First-principles data

| compound | space group | functional | result |
|---|---|---|---|
| monoclinic AgGe₂AsSe₆ | C2/c | r²SCAN+rVV10 | energy above the convex hull 71 meV per atom; atomisation energy per atom 3.22 eV per atom; calculated density 5.30 g cm⁻³ |
| orthorhombic Ni₂CuAgF₈ | Cmmm | r²SCAN+U | calculated density 5.07 g cm⁻³ |
| tetragonal Pd₂SrSbAs | P4/nmm | DFT (r2SCAN) | ⟨V_Bader⟩(Sr) 18.9 Å³; ⟨V_Bader⟩(Pd) 21.2 Å³; ⟨V_Bader⟩(Sb) 26.3 Å³; ⟨V_Bader⟩(As) 21.2 Å³ |
| VOF3 | Cm | r²SCAN + spin-orbit coupling | spin-orbit-induced spin splitting in the valence band 0.00 meV; conduction-electron spin splitting 0.00 meV |
| rhombohedral FeMnY₂ | R3m | r²SCAN+rVV10 | unscreened intraband plasma energy 2.35 eV; smallest eigenvalue of the unscreened plasma frequency tensor 1.53 eV; lowest volume plasmon energy Ep 12.65 eV; total solar absorptance of an opaque surface 47 %; luminous transmittance T_lum for a 10 nm thin film 29 %; hyperbolic bandwidth 0.00 eV |
| orthorhombic Au₂MgBa₆ | Immm | DFT (r2SCAN) | Au–Au nearest-neighbor distance 3.05 angstrom; nearest-neighbour bond length d(Ba–Au) 3.30 angstrom; nearest-neighbour bond length d(Ba–Mg) 3.67 angstrom |
| tetragonal Cu₃AgK₄F₁₂ | I4/mmm | r²SCAN+U | ΔHf -2.3 eV per atom |
| monoclinic Cu₂NiMg₈ | C2/m | DFT (r2SCAN) | R at λ = 450 nm 77 %; R at λ = 550 nm 77 %; R at λ = 633 nm 78 %; R at λ = 650 nm 78 % |
| orthorhombic MnFr₂Te₂ | Ibam | r²SCAN+rVV10 | effective mass of electrons 0.31 m_0 |
| monoclinic AuRbI₂Br₂ | P2₁/c | r²SCAN+rVV10 | Rb 4p orbital occupancy per atom 6.0; normalized first moment of the occupied Rb 4p projected density of states about the VBM -9.78 eV; Au 5d orbital occupancy per atom 9.3; normalized first moment of the occupied Au 5d projected density of states about the VBM -4.03 eV; I 5p orbital occupancy per atom 5.3; normalized first moment of the occupied I 5p projected density of states about the VBM -1.43 eV |
| orthorhombic CaNaRb₂Cl₅ | Cmcm | r²SCAN+rVV10 | effective mass of electrons along the crystallographic a axis 0.48 m_0; electron effective mass along c 0.52 m_0; electron effective mass along [010] 0.66 m_0 |
| hexagonal Y₁₀Sb₃Te₃ | P6̄2m | r²SCAN+rVV10 | nearest-neighbour bond length d(Y–Te) 3.04 angstrom; nearest-neighbour bond length d(Y–Sb) 3.05 angstrom; Y–Y nearest-neighbor distance 3.08 angstrom |
| monoclinic Sr₂SnO₈H₈ | P2₁/c | DFT (r2SCAN) | Sn 5s orbital occupancy per atom 0.7; normalized first moment of the occupied Sn 5s projected density of states about the VBM -6.41 eV; Sn 5p orbital occupancy per atom 1.0; normalized first moment of the occupied Sn 5p projected density of states about the VBM -3.80 eV; O 2p orbital occupancy per atom 5.1; normalized first moment of the occupied O 2p projected density of states about the VBM -1.98 eV |
| monoclinic HfGa₂Cl₄F₂ | C2/m | r²SCAN+rVV10 | energy separation ΔE to the next valence band 0.17 eV |
| monoclinic Ga₂Au₃Te₄ | C2/c | r²SCAN+rVV10 | tellurium 5s band centre (filled states only, Fermi level at zero) -11.25 eV; Te 5p orbital occupancy per atom 4.3; tellurium 5p band centre (filled states only, Fermi level at zero) -2.84 eV |
| monoclinic NiV₃C | P2₁/m | DFT (r2SCAN) | nearest-neighbour bond length d(V–C) 1.99 angstrom; nearest-neighbour bond length d(V–Ni) 2.44 angstrom |